Within PBE, Mn3Fe9Co4 (space group Pmmm) (+1.5% uniaxial strain along [001]) is found to have a d_max from Co to its first coordination shell of 2.464 Å and an average lateral strain of -0.541 %.